According to DFT-LDA, ordered GaSe0.75S0.25 (#156) has a mean atomic volume of 23.0 Å³/atom.
At the DFT (PBEsol) level, LiSbTe2 (#74) shows a mean atomic volume of 27.3 Å³/atom.